Simulation summary

antifluorite Rb2O, (110) facet, 14.2 Å slab / PET-OMat-S (machine-learned potential) / E_surf: 0.2 J/m^2
Ca2Zn3Al [Cm], (010) facet, 6.7 Å slab / r2SCAN / E_surf: 1.0 J/m^2
VHfTaC3 [I4mm], (110) facet, 6.6 Å slab / SevenNet-l3i5 (machine-learned potential) / E_surf: 1.8 J/m^2
YSc2Sb3 [I4/mmm], (100) facet, 8.4 Å slab / r2SCAN / E_surf: 1.1 J/m^2
CaCo2As2 [P4/nmm], (100) facet, 8.1 Å slab / MACE-MPA-0 (machine-learned potential) / E_surf: 0.9 J/m^2
Ag2SnTe3 [Fdd2], (010) facet, 13.5 Å slab / PBEsol+D3(BJ) (remark: doubtful: it includes the strain energy of another functional's geometry) / E_surf: 0.6 J/m^2
MgCe2Cu2 [P4/mbm], (100) facet, 7.7 Å slab / SevenNet-l3i5 (machine-learned potential) / E_surf: 0.8 J/m^2
Ba2Sr8Mg [C2/m], (110) facet, 18.2 Å slab / HSEsol (remark: doubtful: it includes the strain energy of another functional's geometry) / E_surf: 0.4 J/m^2
Sc2PdAg [Fm-3m], (110) facet, 4.7 Å slab / PBEsol / E_surf: 1.2 J/m^2
Y3RhIn2Al3 [P-62m], (10-10) facet, 6.2 Å slab / LDA (remark: doubtful: it includes the strain energy of another functional's geometry) / E_surf: 1.4 J/m^2
RuRh2 [P-3m1], (11-20) surface, 6.7 Å film / MS-PBEl (remark: doubtful: it includes the strain energy of another functional's geometry) / E_surf: 2.8 J/m^2
Mg3RhPt2 [P-3m1], (10-10) surface, 7.6 Å film / PBEsol / E_surf: 1.9 J/m^2